DFT results

Task: estimate the PBEsol result for tetragonal Ru3NbTaW in P4mm.
Answer: density of states within about 0.2 eV of the Fermi energy 0.988 states/eV per atom, G_Hill 69.79 GPa, Young's modulus E in the Hill approximation 192.1 GPa, elastic stiffness coefficient c11 363.4 GPa, elastic stiffness coefficient c12 155.0 GPa and elastic stiffness coefficient c13 236.3 GPa

Q: What does rSCAN give for cubic Co3ScB in Pm-3m?
A: The density of states within about 0.2 eV of the Fermi energy is 0.419 states/eV per atom, the spin polarisation near the Fermi level is -55.72 % and the largest local magnetic moment (spin contribution) is 0.559 μB.